Simulation summary

At the r2SCAN level, intermetallic Ca₂Pt₄AlSn₃ (space group P4̄m2) shows a volume-normalised absorption cross-section of a small spherical particle in water over 400–700 nm of 30 μm²/μm³ and a volume-normalised absorption cross-section of a small spherical particle in water over 700–1350 nm of 5.2 μm²/μm³.

At the r2SCAN level, intermetallic K₂Pd₃Ag (space group R3̄m) shows a volume-normalised absorption cross-section of a small spherical particle in water over 400–700 nm of 25 μm²/μm³ and a volume-normalised absorption cross-section of a small spherical particle in water over 700–1350 nm of 5.6 μm²/μm³.

According to r2SCAN, calcium iridium copper germanide (Ca₂Ir₃CuGe₄) (space group P4̄m2) has a volume-normalised absorption cross-section of a small spherical particle in water over 400–700 nm of 27 μm²/μm³ and a volume-normalised absorption cross-section of a small spherical particle in water over 700–1350 nm of 4.0 μm²/μm³.

According to r2SCAN, Nb2NiSn (space group P4/mmm) has a volume-normalised absorption cross-section of a small spherical particle in water over 400–700 nm of 16 μm²/μm³ and a volume-normalised absorption cross-section of a small spherical particle in water over 700–1350 nm of 4.9 μm²/μm³.